Computed values

At the r²SCAN level, NaHg2AcF8 (P2/m, no. 10) shows an electron band mass of 0.56 m0.